Computed values

We ran PBEsol on rescaled r2SCAN geometries on a free-standing 1.28 nm thick (100) film of NiSi [Pnma] (20 atomic layers, both faces Si-terminated and cut 0.87 Å above the next Ni layer, with 5.4 H atoms/nm² adsorbed in an ordered layer on the top face) (remark: this method missed its lab check on elements' work functions) and found that its average work function of the top and bottom surfaces is 4.90 eV. We ran DFT (r2SCAN) on an O atom (bonded to 2 In and 1 Zn; 3.43 Å from the defect) at an O vacancy holding one H (charge -1; as H on metal; the missing O was bonded to 3 In and 1 Zn; nearest metals In at 1.8 Å, In at 2.3 Å, Zn at 2.7 Å, In at 3.7 Å and In at 3.8 Å) in amorphous In-Zn oxide (In:Zn = 2:1) (remark: not checked against measurements; a learned potential made the glass; it may ionize in a larger cell; metals trap two of the electrons, and in HSE06 such forms are almost never as stable as charge +1; without the cell's charged background, about 0.2 eV higher per unit of positive charge; with the core hole its sign may differ) and found that its initial-state O 1s core-level binding energy shift relative to the O average in the defect-free film is -0.16 eV and its defect-induced initial-state shift in the O 1s binding energy of the same atom is 0.12 eV. When Ar_i in CoSi2 [Fm-3m] (kick-out configuration with Ar on the Co site, P_Ar = 1 bar, in the absence of compound formation) is calculated with PBEsol on rescaled r2SCAN geometries (remark: not checked against measurements), the log10 of the equilibrium concentration of dissolved Ar in atoms per host atom at 100 °C is -103.1, the log10 of the equilibrium concentration of dissolved Ar in atoms per host atom at 400 °C is -60.0 and the log10 of the equilibrium concentration of dissolved Ar in atoms per host atom at 800 °C is -39.9. When an ordered monolayer of the carboxylic acid C11H5F17O2 (R-COOH → RCOO* + H*, R = 1H,1H,2H,2H-perfluorodecyl, H* on a surface anion) on bare tetragonal SrTiO3(001), SrO-ended is calculated with BEEF-vdW on rev-vdW-DF2 geometries (remark: this kind of calculation missed its lab check), the energetically most favorable coverage on a per-molecule basis (out of 1.65, 2.2 and 3.3) is 1.65 molecules/nm². When the elementary step HCOOH* ⟶ CHOH* + O* on a Ru(10-15) surface precovered with trimethylenemethane, C(CH2)3, at 2.2 nm⁻² (1.35 nm² cell, tmm: trimethylenemethane) is calculated with harmonic transition-state theory on RPBE//rev-vdW-DF2 (remark: the layer rearranges into a lower form than its reference; an adsorbed state may be short-lived; the layer has a lower arrangement that the search missed; counts from the reactant's rearranged layer; the search may have missed a lower arrangement of the layer), the log₁₀ of the forward rate constant k_f (s⁻¹) at 200 °C is 5.1, the log₁₀ of the forward rate constant k_f (s⁻¹) at 300 °C is 6.4 and the log₁₀ of the forward rate constant k_f (s⁻¹) at 400 °C is 7.4. When Zr migration by the interstitial mechanism in α-quartz GeO2 [P3121] (path: the lowest for long-range travel along one line, charge +4) is calculated with DFT-PBEsol (remark: a rival form or path lies close; not checked against measurements), the lowest principal component of the activation elastic dipole tensor, transition state minus the orientation average of the ground state (positive if the crystal expands) is -4.5 eV, the ΔP_2 (ΔP_1 ≤ ΔP_2 ≤ ΔP_3), principal values of the saddle-point elastic dipole minus the orientation-averaged ground-state dipole, positive = expansive is -1.9 eV and the largest eigenvalue of ΔP_ij = P_ij(saddle) − ⟨P_ij(ground state)⟩ averaged over orientations (positive for lattice expansion) is 6.0 eV. We ran r2SCAN+rVV10 on AsGaIn≡As• near Al2O3 on As-terminated In0.5Ga0.5As(001) (1.3 Å into the In0.5Ga0.5As from interface 1, the upper As-terminated (001) face of In0.5Ga0.5As against Al2O3, total charge 0, reaction: As-H + NH3 → As-NH2 + H2) (remark: one path at one site in one model; may include a change elsewhere in the stack; not checked against measurements) and found that its relative energy of the initial configuration (zero: neutral passivated defect alone + gaseous NH3) is -0.97 eV, its transition-state energy E_TS referenced to the isolated neutral passivated dangling bond and NH3(g) is 1.09 eV and its ΔE of the final state (reference: passivated site alone at q = 0 and free NH3) is 0.12 eV. When polar orthorhombic (Pca21) ZrO2 with Er on 6.25% of the cation sites and compensating vacancies on 1.56% of the O sites ((001) film at +2% biaxial strain, one quasi-random Zr30Er2O63 cell, uniform polarization reversal through the tetragonal structure) is calculated with DFT (LDA) (remark: not checked against measurements; the tetragonal structure is no minimum here, so the path may pass by others), the ferroelectric switching barrier is 34.7 meV per formula unit, the reaction energy of polarization switching, E_final − E_initial, without dopant rearrangement is 10.0 meV per formula unit and the c-axis spontaneous polarization, half the polarization change on switching is 45.7 μC/cm2. We ran TASK on r2SCAN geometries on S-substituted GaSb (F-43m, Sb-site dopant fraction 6.25%, dopant concentration 1.1×10²¹ cm⁻³) (neutral dopants in a periodic supercell, lattice constants fixed at the undoped r2SCAN+rVV10 values, without SOC) (remark: the same calculation in HSE06 missed its lab check; the band is ill-defined at some k-points; the mass is rough, as the band is strongly mixed; the sampled k-points may miss some valleys) and found that its optical effective mass of the conduction electrons is 0.228 m_0 and its intraband plasma frequency is 2.58 eV. We ran r2SCAN+rVV10 on a polar Pca2_1 Hf0.5Zr0.5O2(001) slab between the (110) faces of two tungsten electrodes shorted together (8 cation planes thick, ordered alloy, bcc W strained to fit the film, single domain, polarization counted from cubic fluorite, with Sn in place of all the outermost cations at its top interface, polarized toward the top interface) (remark: not checked against measurements) and found that its bulk-averaged out-of-plane polar cation–anion offset Δz_bulk is 0.29 Å. We ran hybrid DFT (HSE06) on the Mg_Al–C_O complex in alpha-Al2O3 (charge 0, spin 1/2, about C1 symmetry, nucleus: Al with 5 O at 1.87 to 1.98 Å and 1 C at 1.94 Å, 1.94 Å from the atom with the most spin) and found that its ²⁷Al quadrupolar coupling constant is -12.3 MHz, its η_Q is 0.24, its Voronoi spin population of the atom is 0.000 electrons, its PAW-sphere s spin population of the atom is -0.004 electrons, its integrated p spin density inside the atomic PAW sphere is -0.005 electrons and its N_d↑ − N_d↓ in the atom's PAW sphere is 0.002 electrons. When the gas-phase ligand exchange TaCp(CO)4 + AlH3 → TaH(CO)4 + AlH2Cp is calculated with transition-state theory with Eckart tunneling on ωB97M-V//ωB97X-D3(BJ) (remark: not checked against measurements; in ωB97M-V at 300 °C it's limited by the products' separation, so only an upper bound), the log10 of the high-pressure-limit rate constant (cm³ molecule⁻¹ s⁻¹) at 100 °C is -40.1, the log10 of the high-pressure-limit rate constant (cm³ molecule⁻¹ s⁻¹) at 200 °C is -33.1, the log10 of the high-pressure-limit rate constant (cm³ molecule⁻¹ s⁻¹) at 300 °C is -28.5 and the log10 of the high-pressure-limit rate constant (cm³ molecule⁻¹ s⁻¹) at 400 °C is -25.2. We ran PBE0-D3(BJ) on r2SCAN+rVV10 geometries on the reaction Ca-O + H2 → Ca-H + H-O of one molecule with one Ca-O bond in amorphous CaMgSi2O6 (at one 2.33 Å bond picked as typical, with the attacked Ca bonded to 8 O, and the leaving O to 1 Si, 1 Mg and 2 Ca at angles of 84°, 91° and 140° to the bond) (remark: not checked against measurements; a learned potential made the glass; the search is unsure in glasses with a metal) and found that its pre-reaction complex (PRC) formation energy from the free gas molecule and the empty glass host is 0.51 eV. We ran rev-vdW-DF2 on Mo(acac)3 adsorbed on Mo(110) precovered with 3.4 C2H5 per nm² (1.75 nm² cell, acac: acetylacetonate) and found that its longest intra-adsorbate C-O bond length is 1.41 Å and its adsorbate C–H bond length is 1.16 Å. We ran HSE06 (partly with r2SCAN force constants) + T-matrix and Boltzmann transport on interstitial Cl in wurtzite GaN [P63mc] (charge +1, no free-carrier scattering, 1e20 defects/cm³) (remark: the same calculation in r2SCAN missed its lab check on dopants that give free carriers; the defect's scattering is probably a little low; rough, as a distortion around the defect is nearly unstable) and found that its average rate of phonon scattering by defects at 1 THz is 21 ns⁻¹, its average rate of phonon scattering by defects at 1.5 THz is 370 ns⁻¹, its average rate of phonon scattering by defects at 2 THz is 58 ns⁻¹, its average rate of phonon scattering by defects at 3 THz is 38 ns⁻¹, its average rate of phonon scattering by defects at 4 THz is 78 ns⁻¹ and its average rate of phonon scattering by defects at 6 THz is 89 ns⁻¹. When CO adsorbed on Al-terminated RuAl(100) precovered with 11.2 CO per nm² (1.07 nm² of surface per periodic cell) is calculated with rev-vdW-DF2 (remark: this method missed its lab check on clean surfaces; it binds differently on the clean surface), the ΔΔE_ads vs. clean surface (positive = weaker binding) is 0.79 eV.